{"formula": "CdZnW2O8", "sg": "P2", "xc": "GGA-PBEsol", "remark": "doubtful", "effective mass of electrons [m_0]": 1.81}
{"formula": "Zn4Mg2Se3Te3", "sg": "P3m1", "xc": "r²SCAN", "effective mass of electrons [m_0]": 0.17}
{"formula": "Tl2ClI", "sg": "Amm2", "case": "-4.5% uniaxial strain along [100], other dimensions held", "xc": "GLLB-SC", "effective mass of electrons [m_0]": 0.34}
{"formula": "anatase-type ZrO2", "sg": "I41/amd", "xc": "GGA-PBEsol", "effective mass of electrons [m_0]": 0.61}
{"formula": "CdMnZnS3", "sg": "Imm2", "xc": "GGA-PBEsol", "effective mass of electrons [m_0]": 0.32}
{"formula": "zinc-blende GeC", "sg": "F-43m", "case": "+3% biaxial strain in the (001) plane, other dimensions held", "xc": "GLLB-SC", "effective mass of electrons [m_0]": 0.34}
{"formula": "Mg6N2PSb", "sg": "P4/mmm", "xc": "mBJ", "remark": "doubtful", "effective mass of electrons [m_0]": 0.29}
{"formula": "trigonal elemental selenium", "sg": "P3221", "case": "(0001) in-plane biaxial strain of +0.8%", "xc": "PBE+D3(BJ)", "effective mass of electrons [m_0]": 0.11}